Calculated properties

According to LAK on r2SCAN geometries, an O atom (bonded to 2 In and 1 Zn; 3.04 Å from the defect) (the higher in coupling of 2 such) at an O vacancy holding one H (charge +1; as H on metal; the missing O was bonded to 3 In and 1 Zn; nearest metals In at 1.8 Å, In at 2.5 Å, In at 2.8 Å, In at 2.9 Å and Zn at 3.0 Å) in reduced-density amorphous InGaZnO4 (ρ = 5.53 g cm⁻³) (remark: such values missed their lab check; a learned potential made the glass) has a quadrupole coupling C_Q of ¹⁷O of 5.32 MHz.
According to LAK on r2SCAN geometries, an O atom (bonded to 4 In at 2.04 to 2.56 Å) in amorphous In-Ga-Zn oxide (In:Ga:Zn = 10:1:1) (defect-free, quenched sample 4) (remark: such values missed their lab check; a learned potential made the glass) has a quadrupole coupling C_Q of ¹⁷O of 3.69 MHz.